BeBrCl [Ima2] by r2SCAN+D3(BJ) => ΔH_mix relative to BeCl₂ (Ibam) and BeBr₂ (Ibam) 2.455 meV/atom